DFT results

the reaction HCOOH* → CHOH* + O* on Ru(0001) precovered with 9.8 CO per nm², 1.02 nm² cell; optB88-vdW//rev-vdW-DF2 (remark: the same calculation in rev-vdW-DF2 missed its lab check on clean surfaces' barriers); activation barrier from the adsorbed reactant: 1.55 eV; reverse activation barrier from the separately adsorbed products: 1.48 eV; energy of the transition state less that on the clean surface, both relative to the gas: 0.52 eV